Computed values

| Crystal | System | Functional | Remark | Infrared intensity (per cell, field normal to the surface) [km/mol] |
|---|---|---|---|---|
| α-cristobalite SiO2(101) with 4.9 single silanols per nm² | band of the O-H stretch of OH bonded to Hf (the 3rd highest in wavenumber of 3 such; one mode per cell) at the reacting site before the step Hf-O-H* + TiCl4 → Hf-O-TiCl3* + HCl (earlier: HfCl4 binds at O-H and loses Cl as HCl, then H2O replaces the grafted group's Cl with OH, releasing HCl (three times)), 1.6 nm² cell | GGA-PBEsol | not checked against measurements | 23 |